{"formula": "Si(100)-(2×1) with the dangling bond of each dimer atom saturated by H", "case": "band of the antisymmetric Si-C stretch of CH3 bonded to Si (mixed with the rock of CH3 bonded to Si; one mode per cell) at the reacting site after the step Si-H* + SiMe3Cl → Si-SiMe3* + HCl, in-plane cell area of 1.2 nm²", "xc": "DFT (PBEsol)", "remark": "the product may have lower forms", "harmonic frequency [cm⁻¹]": 671}
{"formula": "bare Cu(110)", "case": "ordered monolayer of the amine C18H39N (R-NH2 → RNH2*, R = octadecyl), 4.46 molecules per nm², 2 per cell", "xc": "rev-vdW-DF2", "remark": "this kind of calculation missed its lab check", "z_max(molecules) − z_max(uncoated surface), excluding H atoms [angstrom]": 20.1}
{"formula": "gaseous AsN", "case": "name: arsenic mononitride", "xc": "binary-encounter-Bethe (BEB) theory on Hartree-Fock orbitals with an ωB97M-V threshold", "remark": "this method missed its lab check", "σ_max (total electron-impact ionization) [Å²]": 5.50}
{"formula": "reaction Ni(CH2CHCH2)(Cp)* → Ni(CH2CHCH)(Cp)* + H* on Ni/Si-terminated NiSi(111) precovered with 5.2 Cl per nm²", "case": "in-plane cell area 1.16 nm²", "xc": "rev-vdW-DF2", "remark": "this method missed its lab check on clean surfaces' barriers; the layer rearranges into a higher form than its reference, and a lower one may exist; the search may have missed a lower arrangement of the layer; the barrier may be too low, as DFT didn't follow the whole path; it binds differently on the clean surface", "ETS(covered) − ETS(clean), both relative to the gas phase [eV]": 0.67}
{"formula": "amorphous Ta2O5 with a surface OH density of 4.7 nm⁻²", "case": "surface O atom (bonded to 2 Ta; 2.0 Å below the adsorbate-free surface's top heavy atom) beside the adsorbed product of the step O-H* + O-AlMe2* → (O)2AlMe* + CH4 (earlier: AlMe3 monomer binds at O-H and loses Me as CH4), adsorption density 0.79 nm⁻²", "xc": "r2SCAN+rVV10", "remark": "one small patch, and a learned potential made the glass; the surface is metastable, as it has a lower form; the product may have lower forms", "bonded O–Ta distance [angstrom]": 1.92}
{"formula": "Al vacancy near the heterointerface of Al0.5Ga0.5N grown pseudomorphically on GaN(0001)", "case": "1.0 Å into the Al0.5Ga0.5N from interface 2, the N face, (000-1), of GaN against Al0.5Ga0.5N, at a site bonded to 4 N, Fermi level at the VBM of GaN, against fcc Al", "xc": "HISS", "remark": "one site in one model; a broken-symmetry spin state; a hybrid's energy for a metal is a doubtful reference; not checked against measurements", "formation energy for a defect charge of +1 [eV]": 8.72}
{"formula": "gaseous RuO2Br", "case": "name: bromodioxoruthenium", "xc": "G0W0@ωB97X-D3(BJ)//ωB97X-D3(BJ)", "remark": "not checked against measurements", "binding energy of occupied level 1, counted from the highest, with levels of like energy grouped [eV]": 10.4, "binding energy of occupied level 2, counted from the highest, with levels of like energy grouped [eV]": 10.4, "binding energy of occupied level 3, counted from the highest, with levels of like energy grouped [eV]": 11.5, "binding energy of occupied level 4, counted from the highest, with levels of like energy grouped [eV]": 12.4, "binding energy of occupied level 5, counted from the highest, with levels of like energy grouped [eV]": 12.8, "binding energy of occupied level 6, counted from the highest, with levels of like energy grouped [eV]": 12.8}
{"formula": "aqueous half-reaction [TiO2Cl(OH)]²⁻ + H2O + H⁺ + e⁻ ⇌ [TiCl(OH)4]²⁻", "xc": "ωB97M-V/SMD//B3LYP-D4 with no outer waters", "remark": "this method missed its lab check; the method's mean absolute error on like measurements is 0.49 V", "standard half-cell reduction potential versus SHE [V]": -0.06}
{"formula": "quartz (SiO2)", "sg": "No. 154", "case": "pair made of S incorporated on the O sublattice and a Si vacancy (SO–VSi), charge +1, spin 1/2, about C1 symmetry, nucleus: O with 1 Si at 1.59 Å, 2.07 Å from the atom with the most spin", "xc": "PBEsol on HSE06 geometries", "remark": "this charge is never the stable one; the sign means little, as η is near 1", "¹⁷O CQ [MHz]": -4.73}
{"formula": "gaseous GeHMe2", "case": "name: hydridodimethylgermanium", "xc": "binary-encounter-Bethe (BEB) theory on G0W0 levels//ωB97X-D3(BJ)", "remark": "this method missed its lab check", "σ_max (total electron-impact ionization) [Å²]": 10.9}
{"formula": "single Mg atom on freestanding 1T-SnS2 monolayer with two S vacancies at nearest sites on opposite faces", "xc": "r2SCAN+rVV10", "remark": "this method missed its lab check; a lower state that displaces an atom of the sheet isn't counted", "adsorption energy at the most stable site, relative to the isolated atom (positive = bound) [eV]": 2.48, "adsorption energy at the most stable site relative to bulk Mg, negative if more stable than the bulk [eV]": -0.67, "energy at the most stable site relative to an adatom on the pristine sheet [eV]": -0.14}
{"formula": "indium zinc oxide (amorphous, 1 In per 5 Zn)", "case": "In atom (bonded to 6 O; to 5 O without the defect; 2.63 Å from the defect) at interstitial H (charge -1; as a hydroxyl; nearest metals Zn at 2.3 Å, Zn at 2.3 Å, Zn at 2.6 Å, In at 2.6 Å and In at 2.6 Å)", "xc": "DFT (r2SCAN)", "remark": "such values missed their lab check, which had only other elements; a learned potential made the glass; metals trap two of the electrons, and in HSE06 such forms are almost never as stable as charge +1", "nuclear quadrupole interaction constant C_Q(¹¹⁵In) [MHz]": 120, "quadrupolar asymmetry parameter ηQ": 0.66}